DFT results

We ran DFT-r2SCAN on GeHfPd6 (Cmmm, no. 65) and found that its ε_2^inter(3 eV) is 19 and its ε_2^inter(5 eV) is 7.6.